Computed values

Formula & System & Theory & Remark & (2-/0) transition level below the conduction band [eV] & (-/0) acceptor level below the conduction band [eV] \\
\hline
an interstitial O2 molecule in amorphous InGaZnO4 (cooled at 3 K/ps) & at a site beside a void where it rests at charge 0 as a triplet O2 molecule, with O bonded to Zn at 2.43 Å, and O bonded to no metal & DD-PBE0 & a learned potential made the glass; not checked against measurements, and a related check on crystals missed; one site in one model; includes a lasting rearrangement of the glass & 1.06 & 1.15 \\